With r2SCAN meta-GGA, we obtain for LaPtAlSi2 [I4mm] a Re(ε) at 633 nm of 0.04 and an optical dielectric constant (imaginary part, 633 nm) of 23.

Calculations on tetragonal Pt5CaAs [P4/mmm, No. 123] with r2SCAN meta-GGA yield a Re(ε) at 633 nm of 3.9 and an optical dielectric constant (imaginary part, 633 nm) of 30.

With r2SCAN meta-GGA, we obtain for tetragonal Al4Ta2Y [I4/mmm, No. 139] a C11 of 223 GPa, a C12 of 96.2 GPa, a C13 of 63.9 GPa, a C33 of 269 GPa, a C44 of 87.4 GPa and a C66 of 122 GPa.

Calculations on hexagonal Ti3ZnN2 [P6_3/mmc, No. 194] with r2SCAN meta-GGA yield a 450 nm reflectance of 56 %, a 550 nm reflectance of 54 %, a 633 nm reflectance of 53 % and a 650 nm reflectance of 54 %.

Calculations on orthorhombic GaAu2Mg3 [Immm, No. 71] with r2SCAN meta-GGA yield a Re(ε) at 633 nm of -21 and an optical dielectric constant (imaginary part, 633 nm) of 20.

With r2SCAN meta-GGA, we obtain for Na4LiCuF8 [Cmmm] an electron DOS effective mass of 15 m_e, an effective density of states in the conduction band at 300 K of 1.5e+21 per cm³, an energy separation to the next conduction band of the same spin of 0.12 eV, a mdh* of 22 m_e, a NV (300 K) of 2.5e+21 per cm³ and a splitting between the top valence band and the next same-spin band of 0.19 eV.

With r2SCAN+U, we obtain for trigonal Sn2Cr7Ga2Zn2Ba2O22 [P-3m1, No. 164] a Sn 5p contribution to N(EF) in states per eV per Sn atom of 0.013 and an O 2p contribution to N(EF) in states per eV per O atom of 0.16.

Calculations on tetragonal FeCoMg14O16 [P4/mmm, No. 123] with r2SCAN+U yield a volume per atom of 9.4 Å³ per atom.

Calculations on monoclinic C16H14N4 [P2_1/c, No. 14] with r2SCAN+rVV10 yield a C 2p electron count per atom (filled states) of 2.8, a carbon 2p band centre (filled states only, valence band top at zero) of -4.45 eV, a H 1s electron count per atom (filled states) of 0.7, a hydrogen 1s band centre (filled states only, valence band top at zero) of -5.27 eV, a N 2p electron count per atom (filled states) of 3.2 and a nitrogen 2p band centre (filled states only, valence band top at zero) of -4.51 eV.

With r2SCAN meta-GGA, we obtain for orthorhombic MnLi2PoO6 [Pnn2, No. 34] a main component Vzz of the EFG tensor at Mn of -2.24 ×10²¹ V/m², a Mn-site field-gradient asymmetry parameter of 0.36, a size of the Mn NMR quadrupolar coupling CQ of 17.9 MHz, a highest Mn NQR frequency of 5.24 MHz, a main component Vzz of the EFG tensor at Po of -7.38 ×10²¹ V/m² and a Po-site field-gradient asymmetry parameter of 0.31.

Calculations on orthorhombic Pt6Pd5Rh [Immm, No. 71] with r2SCAN meta-GGA yield an enthalpy of formation of -0.03 eV/atom.

With r2SCAN meta-GGA, we obtain for monoclinic Mo3Pu2Si4 [P2_1/c, No. 14] a Drude plasma energy ħΩ_p of 1.76 eV, a square root of the mean-square Fermi velocity of 1.58 ×10⁵ m/s, a ρ·λ of 29.3 ×10⁻¹⁶ Ω m², a minimum plasma energy ħω_p of 1.52 eV, a plasma frequency along the direction where it is highest of 1.93 eV and a ρ0λ along the best axis of 24.9 ×10⁻¹⁶ Ω m².

Calculations on monoclinic RuPSe [P2_1/c, No. 14] with r2SCAN meta-GGA yield a main component Vzz of the EFG tensor at Se of -13.2 ×10²¹ V/m² and a Se-site field-gradient asymmetry parameter of 0.26.

With r2SCAN meta-GGA, we obtain for orthorhombic GaCoMn2 [Imm2, No. 44] a DOS at EF of 0.29 per eV per atom.

Calculations on monoclinic Cs8At3Cl4 [C2/m, No. 12] with r2SCAN+rVV10 yield a dNN(Cs–Cl) of 3.50 angstrom and a dNN(Cs–At) of 3.70 angstrom.

With r2SCAN+rVV10, we obtain for triclinic C14H34N4O4 [P-1, No. 2] a C11 of 46.1 GPa, a C12 of 18.5 GPa, a C13 of 10.2 GPa, a C22 of 40.4 GPa, a C23 of 16.9 GPa and a C33 of 20.6 GPa.

Calculations on orthorhombic ZrMnBa2S5 [Cmc2_1, No. 36] with r2SCAN+rVV10 shifted to the HSE06 gap yield a long-wavelength refractive index of 2.46, an optical permittivity ε_opt of 6.05, a RI at 589 nm of 2.69, a long-wavelength birefringence of 0.160, a Δn(589 nm) of 0.246 and an optical absorption edge at 1 μm⁻¹ (direct transitions only) of 2.10 eV.

Calculations on orthorhombic Ru6NiV5 [Immm, No. 71] with r2SCAN with spin–orbit coupling yield an orbital moment μL of Ni for b-axis magnetisation of 0.052 μB and a mL(Ni) with spins along the c direction of 0.043 μB.

Calculations on Hf2FeAl3 [P63/mmc] with r2SCAN meta-GGA yield a D(EF) with spin-orbit interaction of 0.56 per eV per atom and an atomisation energy per atom including spin-orbit effects of 5.04 eV/atom.

Calculations on tetragonal Al4PtAcSi2 [P4/mmm, No. 123] with r2SCAN meta-GGA yield an interband ε2 averaged over 800–2500 nm of 23.

With r2SCAN+rVV10, we obtain for cubic cadmium polonide (CdPo) [F-43m, No. 216] a percentage of solar radiation absorbed by an opaque slab of 68 %, a luminous transmittance of a 10 nm thick film of 39 % and an interband ε2 averaged over 800–2500 nm of 2.9.

Calculations on cubic CdBa [Pm-3m, No. 221] with r2SCAN meta-GGA yield a Drude plasma energy ħΩ_p of 4.61 eV, a square root of the mean-square Fermi velocity of 6.64 ×10⁵ m/s and a ρ·λ of 15.8 ×10⁻¹⁶ Ω m².

With r2SCAN+rVV10, we obtain for orthorhombic AlNaRb2P2 [Ibam, No. 72] an electron effective mass me* along the b direction of 0.23 m_e, an electron effective mass along the a axis of 0.24 m_e and an electron m* (∥ c) of 0.25 m_e.

With r2SCAN meta-GGA, we obtain for Pt8Ga2As [P4/mmm] a Pt 5d electron count per atom (filled states) of 8.9, an EF-referenced center of mass of the occupied Pt 5d partial DOS of -3.41 eV, a Ga 4s electron count per atom (filled states) of 1.2, an EF-referenced center of mass of the occupied Ga 4s partial DOS of -7.03 eV, a Ga 4p electron count per atom (filled states) of 2.1 and an EF-referenced center of mass of the occupied Ga 4p partial DOS of -4.95 eV.